According to optB88-vdW//rev-vdW-DF2, the surface reaction Rh(CH<sub>3</sub>)(PF<sub>3</sub>)<sub>2</sub>(ads) + H(ads) → Rh(PF<sub>3</sub>)<sub>2</sub>(ads) + CH<sub>4</sub>(ads) on Rh(100) (remark: the same calculation in rev-vdW-DF2 missed its lab check; a bond is so stretched that an adsorbate may be little more than its pieces; the barrier may be far too high, as the path may not begin at the reactant's lowest pose) has an activation barrier with respect to the separately adsorbed reactants of 0.68 eV.